ScAlN2 (R-3m), (11-20) surface, 4.5 Å film by WC => electron affinity 3.29 eV